Simulation summary

- Sr2InGe2 (space group P4/mbm, tetragonal): r2SCAN Bader volume averaged over Sr sites 20.3 Å3, Bader volume averaged over In sites 34.0 Å3, Bader volume averaged over Ge sites 31.1 Å3
- LaY3Cu2 (space group P4/mmm, tetragonal): r2SCAN Cu 3d orbital occupancy per atom 9.7, occupied Cu 3d band center relative to the Fermi level -3.19 eV
- RuRhAl2 (space group P4/mmm): r2SCAN main component V_zz of the EFG tensor at Ru 2.40 ×10²¹ V/m², ruthenium electric field gradient (EFG) asymmetry parameter 0.00, magnitude of the Ru quadrupole coupling constant 26.6 MHz, highest Ru NQR frequency 7.99 MHz, main component V_zz of the EFG tensor at Rh -2.61 ×10²¹ V/m², rhodium electric field gradient (EFG) asymmetry parameter 0.00
- Zr2Pd2In (space group P4/mbm, tetragonal): r2SCAN N_4d(E_F) of Zr in states/(eV·Zr atom) 0.79, N_4d(E_F) of Pd in states/(eV·Pd atom) 0.14, N_5s(E_F) of In in states/(eV·In atom) 0.021, N_5p(E_F) of In in states/(eV·In atom) 0.35
- Tl2PbIn2Cl6 (space group C2/m, monoclinic): r2SCAN + spin-orbit coupling SOC-induced valence-band spin splitting 0.00 meV, linear-in-k valence-band spin-splitting parameter 0.00 eV Å, energy separation of the spin-split conduction bands 0.00 meV, coefficient α of the linear-in-k spin splitting in the conduction band 0.00 eV Å
- BaFeH2P3O11 (space group P1, triclinic): r2SCAN+U shifted to the HSE06 gap RI (long-wavelength limit) 1.69, ε_∞ 2.85, n at 589 nm 1.72, static electronic birefringence 0.034, birefringence at a wavelength of 589 nm 0.036, ν_d 35
- Mg7Ga2 (space group P-31m, trigonal): r2SCAN Bader volume averaged over Mg sites 16.4 Å3, Bader volume averaged over Ga sites 36.6 Å3
- In5Sn2Bi5 (space group C2/m): r2SCAN+rVV10 volume 28.8 Å³/atom
- C2H5N4Cl (space group P21): HSE06 calculated electronic band gap 5.19 eV
- TaSeS (space group R3m, rhombohedral): r2SCAN+rVV10 volume 21.0 Å³/atom
- MgMn2(PO4)2 (space group C2, monoclinic): r2SCAN+U calculated lowest direct bandgap 4.03 eV
- K3PuO4 (space group Cmmm): r2SCAN shifted to the HSE06 gap RI (long-wavelength limit) 1.80, ε_∞ 3.22, n at 589 nm 1.83, static electronic birefringence 0.192, birefringence at a wavelength of 589 nm 0.206, ν_d 32